Sn2Pt2AcLi (space group P-3m1) by r2SCAN → closest Pt–Sn contact distance 2.67 angstrom, closest Li–Sn contact distance 2.94 angstrom, closest Ac–Pt contact distance 3.42 angstrom
WP4O12 (space group C2/c) by r²SCAN+U → ΔEf -2.28 eV/atom
C10H16Li4N2O10 (space group P-1) by r²SCAN+rVV10 → bulk/shear modulus ratio 1.69, longitudinal elastic wave velocity (vl) 4.62 km s⁻¹, transverse acoustic velocity 2.66 km s⁻¹, average sound velocity 2.95 km s⁻¹, T_Debye 434 K, minimum lattice thermal conductivity 1.3 W m⁻¹ K⁻¹
Sr3V2O3S4 (space group P63) by r2SCAN → me* in the ab plane 12 mₑ, effective electron mass in the c direction 3.0 mₑ
MgBi2O4 (space group P42/mbc) by HSE06 → computed E_gap 3.40 eV
NiCaBaF7 (space group P21/c) by r²SCAN+U → closest Ni–F contact distance 1.78 angstrom, closest Ca–F contact distance 2.19 angstrom, closest Ba–F contact distance 2.57 angstrom
Pd2AsSe3 (space group C2/m) by HSE06 → computed E_gap 0.00 eV
Dy2LaRb3Te6 (space group C2/m) by r²SCAN+rVV10 → 4p orbital population per Rb atom (occupied states) 6.0, occupied Rb 4p band center relative to the valence band maximum -11.04 eV, 5d orbital population per La atom (occupied states) 1.8, 4f orbital population per La atom (occupied states) 0.2, occupied La 4f band center relative to the valence band maximum -0.90 eV, 5d orbital population per Dy atom (occupied states) 1.8
GaZnRh2 (space group P4/mmm) by r2SCAN → elastic modulus c11 314 GPa, elastic modulus c12 156 GPa, elastic modulus c13 154 GPa, elastic modulus c33 304 GPa, elastic modulus c44 108 GPa, elastic modulus c66 108 GPa
Fe2O(BO3) (space group Pc) by r²SCAN+U → mean atoms-in-molecules (AIM) charge on Fe 1.73 e, mean atoms-in-molecules (AIM) charge on B 2.41 e, mean atoms-in-molecules (AIM) charge on O -1.47 e
RuWV6 (space group Amm2) by r2SCAN → bulk resistivity times mean free path along the axis where the product is largest 8.71 ×10⁻¹⁶ Ω m², spin polarisation of the current 4 %
Li2VPN4 (space group I-4) by r2SCAN → zz component of the V electric-field-gradient tensor in its principal axis system -3.28 ×10²¹ V/m², asymmetry parameter of the electric field gradient at V 0.00, V quadrupolar coupling magnitude 4.12 MHz, highest nuclear quadrupole resonance frequency of vanadium 0.884 MHz, zz component of the P electric-field-gradient tensor in its principal axis system -0.32 ×10²¹ V/m², asymmetry parameter of the electric field gradient at P 0.00
Ag4Mg4Ba3 (space group Immm) by r2SCAN → 5p orbital population per Ba atom (occupied states) 6.0, normalized first moment of the occupied Ba 5p projected density of states about EF -14.21 eV, 4d orbital population per Ag atom (occupied states) 9.9, normalized first moment of the occupied Ag 4d projected density of states about EF -5.11 eV
Mn4WV5 (space group P4/mmm) by r2SCAN → density of states at the Fermi level 0.45 per eV per atom
Pt4Y3Ca2 (space group P21/c) by r2SCAN → nearest-neighbour Pt–Pt distance 2.81 angstrom, closest Y–Pt contact distance 2.82 angstrom, closest Ca–Pt contact distance 3.04 angstrom
U2Tl3LiS6 (space group C2/m) by r²SCAN+rVV10 → zz component of the Li electric-field-gradient tensor in its principal axis system -0.03 ×10²¹ V/m²